Calculated properties

[PW91] (110) copper surface, 10.1 Å film: work function = 4.2 eV [expt.: work function 4.48 eV (fcc, single crystal, (110) face, photoemission)]
[DFT (PBEsol)] Pd2GeSi [P21/m], Zn substituting for Si, 25% Zn: density of states within about 0.4 eV of the Fermi level = 0.246 states/eV per atom
[SCAN] CdZn2MgO4 [Pm]: mean electron mass = 0.22 electron masses
[DFT (PBEsol)] Ga5InAs6 [Pm]: bulk modulus = 66 GPa
[DFT (PBE)] (100) AlIn4Sb5 surface [Imm2], 6.9 Å film: electron affinity = 4.3 eV
[DFT (PBE)] CrTaO4 [Cmmm], (100) surface, 13.0 Å film: mean distance to the nearest neighbour = 1.924 Å, distance between the film's outermost nuclei = 12.37 Å, shortest distance between two atoms = 1.830 Å
[DFT (PBEsol)] TaNbC2 [P-6m2], (11-20) surface, 9.1 Å film: mean distance to the nearest neighbour = 2.153 Å, distance between the film's outermost nuclei = 7.456 Å, shortest distance between two atoms = 2.023 Å
[DFT (PBEsol)] BaNCSCl [P2_1/m]: energy of formation = -1.1 eV per atom
[DFT (LDA)] Si3Ge [P-4m2]: shear modulus (Hill average) = 63.89 GPa, Young's modulus (Hill average) = 155.4 GPa, energy of mixing from Si and Ge in the Fd-3m structure = 10.13 meV/atom, Poisson's ratio (Hill average) = 0.216, longitudinal speed of sound in a polycrystal = 7.374 km/s, transverse speed of sound in a polycrystal = 4.436 km/s
[DFT (PBE)] Heusler FeCo2In [Fm-3m], (110) surface, 4.2 Å film: density of states within about 0.2 eV of the Fermi level = 1.115 states/eV per atom, spin polarisation near the Fermi level = -49.86 %, largest spin moment on one atom = 2.598 μB
[DFT (LDA)] PtNiGeSi [P21/m], (010) surface, 3.5 Å film: density of states within about 0.2 eV of the Fermi level = 0.395 states/eV per atom
[PBE+D3] aluminum oxychloride [Pmmn], P atom occupying an O lattice site (P_O), 1 in 8: net spin moment of the cell = 1 μB, largest spin moment on one atom = 0.583 μB